First-principles data

When C8H12FeN2O4S (Pmc2_1) is calculated with r2SCAN+rVV10, the atomic volume is 9 Å3/atom.